{"formula": "Ti2CN", "sg": "P4/mmm", "case": "superlattice with a 1 + 1 repeat", "xc": "SevenNet-0 (machine-learned potential)", "volume per atom [A^3/atom]": 9.9}